Calculated properties

r2SCAN+rVV10 run on non-crystalline SiO2 with 4.1 surface OH groups per square nanometer, reaction O-H* + Co(iPr-amd)2 → O-Co(iPr-amd)* + HiPr-amd (Co(iPr-amd)2 = bis(N,N'-diisopropylacetamidinato)cobalt) at a full inhibitor layer of (dimethylamino)trimethylsilane (bound by SiMe3(NMe2) + H* → SiC3H9* + C2H7N; 2.8 per nm²), less one molecule per cell,, in-plane cell area 1.45 nm² (remark: one patch of a glass that a learned potential made; the slab has a lower form) finished: d_TS(H–N), reacting atoms = 1.25 Å, d_TS(Co–O), reacting atoms = 2.67 Å, d_TS(O–H), reacting atoms = 1.24 Å, shorter reacting Co-N distance at the transition state = 1.95 Å, longer of the two Co-N distances involved in the reaction at the transition state = 2.39 Å
r2SCAN+rVV10 run on clean a-HfO2 surface, reaction [C6H5N]H* + Hf(NMe2)4 → [C6H5N]Hf(NMe2)3* + HNMe2 (Hf(NMe2)4 = tetrakis(dimethylamido)hafnium) at a full inhibitor layer of aniline (bound by aniline → C6H6N* + H*; 1.7 per nm²), less one molecule per cell,, in-plane cell area 1.19 nm² (remark: one patch of a glass that a learned potential made; the reference layer relaxed to a lower form) finished: shorter reacting H-N distance at the transition state = 1.26 Å, longer of the two H-N distances involved in the reaction at the transition state = 1.37 Å, shorter reacting Hf-N distance at the transition state = 2.30 Å, longer of the two Hf-N distances involved in the reaction at the transition state = 2.39 Å